DFT results

GGA-PBEsol gives UCo2Ni2Sn (space group Imm2) (+2.4% biaxial strain in the (100) plane) (remark: doubtful: the average over energy may be far from the value at the Fermi level itself, and can even change the other way) a DOS within ~0.2 eV of EF of 1.226 states/eV per atom. GGA-PBEsol gives NbCoNO (space group #129) a DOS within ~0.2 eV of EF of 0.415 states/eV per atom. MS-B86bl gives PbCdSe2 (space group #123) a DOS within ~0.2 eV of EF of 0.151 states/eV per atom and a mean Fermi speed of 6.314 10⁵ m/s. GGA-PBEsol gives In2AlSb3 (space group I4/mmm) (+3% uniaxial strain along [110]) a DOS within ~0.2 eV of EF of 0.587 states/eV per atom, a strain-induced change in total energy of 6.804 meV atom⁻¹ and an axial stress under uniaxial loading (tensile positive) of 2.669 GPa. HISS predicts that Pd2NiSn4 (space group #166) has a DOS within ~0.2 eV of EF of 0.269 states/eV per atom. optPBE-vdW predicts that ordered Cs0.5Li0.5Hg2Bi (space group #156) (using the CsNa4LiBi2 cell parameters) has a DOS within ~0.2 eV of EF of 0.434 states/eV per atom. vdW-DF2 gives TiFe2Al (space group #123) (-2.25% (100) biaxial strain, out-of-plane dimension fixed) a DOS within ~0.2 eV of EF of 1.227 states/eV per atom, a mean Fermi speed of 1.957 10⁵ m/s, a highest spin magnetic moment among all atomic sites of 0.041 Bohr magnetons, a strain-induced change in total energy of 18.05 meV atom⁻¹ and a mean in-plane normal stress in the tension-positive convention of -9.977 GPa. HSE gives SnNi5 (space group #189) (remark: doubtful: the cell isn't fully relaxed) a DOS within ~0.2 eV of EF of 0.315 states/eV per atom, a DOS spin polarization near EF of -13.98 % and a highest spin magnetic moment among all atomic sites of 0.850 Bohr magnetons. r²SCAN+rVV10 gives CrCo2 (space group #63) (-2% equibiaxial strain in (001)) a DOS within ~0.2 eV of EF of 1.033 states/eV per atom, a strain-induced change in total energy of 16.99 meV atom⁻¹ and a mean in-plane normal stress in the tension-positive convention of -14.02 GPa. GGA-PBEsol predicts that Ca2Cd3Cu2 (space group #12) (+0.8% equibiaxial strain in (001)) has a DOS within ~0.2 eV of EF of 0.465 states/eV per atom, a strain-induced change in total energy of 0.620 meV atom⁻¹ and a mean in-plane normal stress in the tension-positive convention of 0.573 GPa. HSEsol gives HfTi5Sn4 (space group P4/m) a DOS within ~0.2 eV of EF of 0.579 states/eV per atom. HSE gives MnBr2Cl (space group #40) a DOS within ~0.2 eV of EF of 0.178 states/eV per atom, a DOS spin polarization near EF of 100 % and a highest spin magnetic moment among all atomic sites of 4.089 Bohr magnetons. r²SCAN gives Ni2CuIn (space group P4/mmm) a DOS within ~0.2 eV of EF of 0.334 states/eV per atom. r²SCAN gives VIr4Fe3 (space group #139) (remark: not the ground state; doubtful) a DOS within ~0.2 eV of EF of 0.816 states/eV per atom, a DOS spin polarization near EF of -24.98 %, a G_Hill of 96.86 GPa, an isotropic Young's modulus in the Voigt–Reuss–Hill (VRH) scheme of 256.6 GPa, an elastic tensor component C11 of 331.3 GPa and an elastic tensor component C12 of 163.0 GPa. GGA-PBEsol predicts that Mo2Ir (space group #63) (using the Fe2Ir cell parameters) has a DOS within ~0.2 eV of EF of 0.685 states/eV per atom. GGA-PBEsol predicts that HfNb4C5 (space group #166) has a DOS within ~0.2 eV of EF of 0.281 states/eV per atom.